First-principles data

When orthorhombic In4B4P2Sb5As in Fmm2 is calculated with HSE06 (remark: doubtful: it includes the strain energy of another functional's geometry), the formation energy is 0.2 eV per atom.
We ran PBEsol on cubic Ti2Co in Fd-3m and found that its density of states within about 0.4 eV of the Fermi level is 1.272 states/eV per atom.
When trigonal HfTiNbN3 in P3m1 is calculated with BLYP, the density of states within about 0.2 eV of the Fermi level is 0.393 states/eV per atom.
We ran HISS on the trigonal strontium zincate(10-10) surface in P3_121 (thickness t = 11.4 Å) and found that its ionization potential is 5.8 eV.
When the tetragonal Co4Ni5(100) surface in I4/mmm (thickness t = 14.7 Å) is calculated with r2SCAN, the net magnetic moment is 1.2 μB per atom.
We ran r2SCAN+rVV10 on the monoclinic Pb2Sn4S3Se3(110) surface in P2/m (thickness t = 10.8 Å) and found that its surface energy is 0.4 J/m².
When monoclinic Pt3S2Se2Te2 in Cm is calculated with optB88-vdW, the density of states within about 0.4 eV of the Fermi level is 0.278 states/eV per atom.
We ran PBEsol on Sn3Ge3Si5C in Cm and found that its volume is 22 Å³ per atom.
We ran PBEsol on a neutral Zn vacancy in CdZnGeO4 in Cmcm (28-atom cell) (remark: doubtful: the moment doesn't fit the electron count, so bands are partly filled on this k-mesh) and found that its net spin moment of the cell is 1.748 μB and its largest spin moment on one atom is 0.235 μB.
When the monoclinic cobalt diselenide(001) surface in C2/m (thickness t = 8.0 Å) is calculated with PBEsol, the surface energy is 0.9 J/m².
We ran optB88-vdW on the point defect Ta_Nb (site 1 of 2) in monoclinic Nb2WMoS8 in Pm (1 in every 4 substituted) and found that its density of states within about 0.4 eV of the Fermi level is 0.492 states/eV per atom.
When TiMo3N4 in P63/mmc is calculated with LDA, the density of states within about 0.4 eV of the Fermi level is 0.446 states/eV per atom.
We ran rev-vdW-DF2 on the point defect Ag_Pt in skutterudite BaPt4Ge12 (1 in every 8 substituted) and found that its substitution energy is 1.6 eV.
When the tetragonal SrAg2SbAs(100) surface in P4/nmm (thickness t = 4.6 Å) is calculated with PBEsol, the work function is 4.2 eV.
When the point defect Li_Ti in orthorhombic TiIrSi in Pnma (1 in every 8 substituted) is calculated with PBEsol+DMFT, the largest lasting moment of a d shell in the paramagnet is 0.176 μB and the largest instantaneous moment of a d shell is 1.602 μB.
We ran HSEsol on the point defect N_i⁰ in orthorhombic Sc2Pd5Al in Pbam (periodic cell with 32 atoms) and found that its density of states within about 0.4 eV of the Fermi level is 0.299 states/eV per atom.
We ran LDA on Au substituting for Zn in ZnPbF6 in R-3 (1 in 4) and found that its net spin moment of the cell is 1.068 μB and its largest spin moment on one atom is 0.628 μB.
We ran r2SCAN+D3(BJ) on trigonal Ti2Sn2SSe7 in P3m1 and found that its lattice constant a is 3.681 Å and its lattice constant c is 24.38 Å.
We ran PET-OMat-S (machine-learned potential) on rhombohedral Cs3KHf4Te8 in R3m and found that its volume is 34 Å³ per atom.
We ran PBEsol on trigonal RbAg3CdC6N6 in P312 and found that its lattice constant a is 7.066 Å and its lattice constant c is 8.189 Å.
We ran PBEsol on Cr substituting for Si in SiN2 in Pa-3 (1 in 16) and found that its substitution energy is 2.9 eV.
When the point defect Ga_Hg (site 1 of 2) in monoclinic MgCd2Hg2Te5 in Cm (1 in every 6 substituted) is calculated with r2SCAN (remark: doubtful), the substitution energy is 0.2 eV.
We ran r2SCAN on triclinic Ge6Si9Sb in P1 (dopants on nearby sites) and found that its calculated widest gap near the Fermi level is 0.282 eV and its calculated gap between filled and empty levels is 0.000 eV.
When hexagonal Y2RhGa3 in P6_3/mmc is calculated with vdW-DF2, the density of states within about 0.4 eV of the Fermi level is 0.648 states/eV per atom.